Calculated properties

* amorphous Ga-Zn oxide (Ga:Zn = 5:1), Ga atom (with a share of the trapped electrons; neighbours O at 1.91, 1.91 and 1.92 Å; nearest metal Zn at 2.48 Å; 1.78 Å from the defect) at an O vacancy holding one H (charge -1; as H on metal; the missing O was bonded to 2 Ga and 2 Zn; nearest metals Zn at 1.6 Å, Ga at 1.8 Å, Ga at 2.1 Å, Zn at 2.2 Å and Ga at 3.2 Å): r2SCAN ΔSCF (remark: not checked against measurements; a learned potential made the glass; metals trap two of the electrons; without the cell's charged background, about 0.2 eV higher per unit of positive charge) Ga 2p core-level binding energy shift relative to the Ga average in the defect-free film -0.95 eV
* a-GaZnO (Ga:Zn = 1:1), Ga atom (neighbours O at 1.83, 1.88 and 1.90 Å; H at 1.56 Å; nearest metal Zn at 3.03 Å; 1.56 Å from the defect) at interstitial H (charge -1; as H on metal; nearest metals Ga at 1.6 Å, Zn at 2.1 Å, Ga at 2.9 Å, Zn at 3.0 Å and Zn at 3.3 Å): r2SCAN ΔSCF (remark: not checked against measurements; a learned potential made the glass; usually not the lowest form at this charge; without the cell's charged background, about 0.2 eV higher per unit of positive charge) Ga 2p core-level binding energy shift relative to the Ga average in the defect-free film -0.30 eV
* amorphous In-Ga-Zn-O (In:Ga:Zn = 4:1:1), Ga atom (neighbours O at 1.83, 1.84 and 1.91 Å; H at 1.57 Å; nearest metal Ga at 2.98 Å; 1.57 Å from the defect) at an O vacancy with one H 3.5 Å away (charge -1; as H on metal; the missing O was bonded to 2 In and 1 Ga; the metals nearest to the vacant site are In at 1.7 Å, In at 1.8 Å, In at 2.1 Å, In at 3.0 Å and In at 3.6 Å): HSE06 ΔSCF on r2SCAN geometries (remark: not checked against measurements; a learned potential made the glass; it may ionize in a larger cell; metals trap two of the electrons, and in HSE06 such forms are almost never as stable as charge +1; without the cell's charged background, about 0.2 eV higher per unit of positive charge) Ga 2p core-level binding energy shift relative to the Ga average in the defect-free film -0.27 eV